## cobalt titanium tungsten sulfide (CoTiW2S6) (Cmcm, No. 63)
r2SCAN+rVV10 results
maximum local moment m_max: 1.71 μ_B
energy gain of the FM state over the most stable alternative spin configuration: -73 meV per magnetic atom